First-principles data

compound  case  method  remark  lowest-energy charge state with the Fermi level at the valence-band maximum of monoclinic HfO2 [e]  most stable charge state with the Fermi level at the conduction-band minimum of monoclinic HfO2 [e]
interstitial O near the interface of monoclinic HfO2(001) on amorphous SiO2  0.1 Å into the monoclinic HfO2 from interface 1, bonded to 1 O at charge +2, bonded to 2 Si at charge -2  TASK  one site in one model; shallow levels aren't counted; includes a wider rearrangement of the stack; the defect moves or rebonds away from this site; its depth differs with its charge  2  -2